Simulation summary

Task: estimate the PBEsol, at the ground state's structure result for ZrGd2O5 [No. 63].
Answer: estimated depth of Ce³⁺'s 5d level below the conduction band -0.08 eV

Q: What does r²SCAN give for the Ta2La3N6 (1 0 1) surface [No. 139]?
A: The work function is 2.45 eV.

Task: estimate the r²SCAN result for FeMoTa6 [No. 139].
Answer: shear modulus 82 GPa and Young's modulus 217 GPa

Q: What does r2SCAN+rVV10 give for CuSi2P3 [Cc]?
A: The bulk modulus is 108 GPa.

Q: What does r²SCAN give for FeMoTa4 [No. 65]?
A: The shear modulus is 99 GPa and the Young's modulus is 257 GPa.

Q: What does r2SCAN+rVV10 give for TiCu3LiSe4 [No. 215]?
A: The net magnetic moment is 0.00 μB per atom.

Task: estimate the r2SCAN+rVV10 result for CuAsTe [No. 12].
Answer: volume 24.6 Å³ per atom

Task: estimate the r²SCAN result for Mn2Tb3C6 [No. 176] (remark: 4f moments left out).
Answer: largest atomic moment 2.34 μB, magnetisation 0.24 T, size of the spin polarisation at Fermi level 1 % and lead of parallel spins over the best other order 70 meV per magnetic atom

Q: What does the study of a defect (r2SCAN, against HSE06's band edges) give for substitutional Pd on the Ga site (Pd_Ga) in La3Ga5O12 (lanthanum gallium garnet) [No. 230]?
A: The defect's formation energy in mid-gap, under the growth that favours it is 0.93 eV and the defect's formation energy in mid-gap on its cheapest site, under the growth that favours it is 0.93 eV.

Task: estimate the r²SCAN result for the (010) surface of HgV2O6 [Pbcn].
Answer: ionization potential 8.10 eV

Q: What does r²SCAN give for the RuTa5 (1 1 -2) surface [No. 12]?
A: The surface energy is 2.77 J/m².

Task: estimate the r²SCAN result for InCd2CuSe4 [No. 121].
Answer: net magnetic moment 0.00 μB per atom

Q: What does band alignment (HSE06, as a correction to r2SCAN) give for the Be2BaSi2O7 (0 1 0) surface [No. 31] (remark: about 0.6 eV less on a face of like energy)?
A: The barrier for holes from InP by HSE06 is 2.18 eV and the limiting barrier from InP by HSE06 at the most stable face is 2.18 eV.

Q: What does r2SCAN+rVV10 give for Ga2Ac2Te [No. 166]?
A: The net magnetic moment is 0.00 μB per atom.

Q: What does r²SCAN give for the ordered Hf0.75Ti0.25O2 (1 1 -2) surface [No. 2]?
A: The surface energy is 1.26 J/m².

Task: estimate the r²SCAN result for MnRb2As2 [No. 72].
Answer: volume 33.1 Å³ per atom

Task: estimate the r²SCAN result for PdSeO4 (palladium(II) selenate) [No. 15].
Answer: mean electron effective mass 3.36 electron masses

Q: What does r2SCAN+rVV10 give for Ti36H [No. 164] (spin-paired calculation)?
A: The density is 4.62 g/cm³, the cohesive energy is 4.84 eV/atom and the states at Fermi level is 0.837 per eV per atom.

Q: What does r2SCAN+rVV10 give for Sn15FeTe16 [No. 42]?
A: The largest atomic moment is 3.42 μB, the magnetisation is 0.00 T, the size of the spin polarisation at Fermi level is 0.00 % and the lead of parallel spins over the best other order is -11 meV per magnetic atom.

Task: estimate the r2SCAN+rVV10 result for Sn2Sb2Te4S [P-3m1].
Answer: net magnetic moment 0.00 μB per atom

Task: estimate the r2SCAN+rVV10 result for In2GeTe [No. 166].
Answer: formation energy -0.09 eV per atom

Task: estimate the HSE06 result for Na4TiO4 [P-1].
Answer: theoretical band gap 4.98 eV

Q: What does revTPSS give for CuRhLa [No. 74]?
A: The net magnetic moment is 0.00 μB per atom.

Q: What does HSE06 give for Zr3Sr4O10 [No. 61]?
A: The theoretical least direct gap is 5.39 eV, the theoretical band gap with spin-orbit coupling is 5.33 eV, the density is 5.31 g/cm³ and the energy above competing phases is 3 meV/atom.